Computed values

* rhombohedral In3AlP2As2 [R3m], +1.5% [1-100] uniaxial strain: PBE ΔE vs. the undeformed cell 1.517 meV per atom, axial stress under uniaxial loading (tensile positive) 1.248 GPa
* tetragonal TaAg2 intermetallic [I4/mmm], pressurized to 9 GPa: PET-OMat-S (machine-learned potential) atomic volume 16.6 Å³ per atom
* monoclinic Sb2GaP2As [Cm], with the lattice vectors of In2GaP2As: PBE average DOS within approximately ±0.4 eV of the Fermi level 0.361 states/eV per atom
* TiMo [R-3m], at 6 GPa: PBEsol average DOS within approximately ±0.2 eV of the Fermi level 1.185 states/eV per atom, average electron speed at the Fermi level 4.362 10⁵ m/s
* orthorhombic CoZnSiO4 [Imma], (100) plane strained biaxially by -2%: LDA maximum atom-resolved spin moment 2.553 μ_B
* orthorhombic titania [Pnma]: HSE06 calculated min. direct gap 4.964 eV [experimental value: TiO2 (anatase, I41/amd): smallest direct gap 3.5 eV]
* orthorhombic Cu5NiSn2 intermetallic [Amm2]: LDA atomic volume 13.1 Å³ per atom
* rhombohedral indium gallium gold antimonide In2GaAuSb4 [R3m]: PET-OMat-S (machine-learned potential) compression modulus 41 GPa
* orthorhombic V3Cr3Ga2 intermetallic [Pmm2]: PBE longest Cr bond length in the first coordination shell 2.893 Å
* GaAlN2 [P3m1], +1.5% biaxial strain in the (0001) plane: PBEsol atomic volume 11.2 Å³ per atom
* TiTaCSi [R3m]: MACE-MPA-0 (machine-learned potential) arithmetic mean of the Voigt and Reuss shear moduli 60.47 GPa, Young's modulus E in the Hill approximation 161.7 GPa, stiffness matrix element C11 291.0 GPa, stiffness matrix element C12 137.0 GPa, stiffness matrix element C13 121.0 GPa, stiffness matrix element C33 190.9 GPa
* indium niobium sulfide InNbS4, freestanding sheet: LDA calculated electronic band gap 0.17 eV